Computed values

According to HSE06 hybrid DFT, the N_O-H complex near the amorphous Al2O3/bixbyite In2O3(001) interface (7.2 Å into the bixbyite In2O3 from interface 1) (remark: one site in one model; the defect moves or rebonds away from this site; an unsure charge correction; the passivant doesn't stay bonded at the defect; includes a wider rearrangement of the stack; its depth differs with its charge; not checked against measurements) has a binding energy (positive if bound) relative to interstitial H 7.3 Å into the bixbyite In2O3 (Fermi level at mid-gap of bixbyite In2O3) of -0.02 eV.